{"formula": "CsLi2(SH)3", "sg": "P21/m", "xc": "r²SCAN", "average Bader charge of Cs [e]": 0.85, "average Bader charge of Li [e]": 0.88, "average Bader charge of H [e]": -0.03, "average Bader charge of S [e]": -0.85}
{"formula": "NbInBaO5", "sg": "C2/c, No. 15", "xc": "r²SCAN", "nearest-neighbour bond length d(Nb–O) [angstrom]": 1.98, "nearest-neighbour bond length d(In–O) [angstrom]": 2.04, "nearest-neighbour bond length d(Ba–O) [angstrom]": 2.70}
{"formula": "RbErP2O7", "sg": "P21/c", "xc": "r²SCAN", "Pugh's ductility index (B/G)": 1.41, "longitudinal sound velocity [km s⁻¹]": 4.23, "shear-wave speed cs [km s⁻¹]": 2.56, "average acoustic velocity [km s⁻¹]": 2.83, "characteristic Debye temperature Θ [K]": 335, "minimal lattice thermal conductivity (k_min) [W m-1 K-1]": 0.82}
{"formula": "Péligot's salt (potassium trioxochlorochromate)", "xc": "r²SCAN", "nearest-neighbour bond length d(Cr–O) [angstrom]": 1.60, "nearest-neighbour bond length d(Cr–Cl) [angstrom]": 2.17, "nearest-neighbour bond length d(K–O) [angstrom]": 2.75}
{"formula": "Pd2AgGa2", "sg": "P4/mbm", "xc": "r²SCAN", "cell volume per atom [Å³ per atom]": 15.4}
{"formula": "potassium trichloronickelate(II) (KNiCl3)", "sg": "P63cm, No. 185", "xc": "r2SCAN+U", "nearest-neighbour bond length d(Ni–Cl) [angstrom]": 2.40, "nearest-neighbour bond length d(K–Cl) [angstrom]": 3.19}
{"formula": "Nb3Bi5O15", "sg": "Pnc2, No. 30", "xc": "r2SCAN+rVV10", "D_calc [g/cm³]": 8.03}
{"formula": "Zr3GeC2", "sg": "P63/mmc", "xc": "r²SCAN", "stiffness matrix element C11 [GPa]": 327, "stiffness matrix element C12 [GPa]": 94.0, "stiffness matrix element C13 [GPa]": 100, "stiffness matrix element C33 [GPa]": 301, "stiffness matrix element C44 [GPa]": 122}